LDA run on titanium zirconium nitride (TiZr2N3) in I4/mmm, #139 finished: cell volume per atom = 10.9 A^3/atom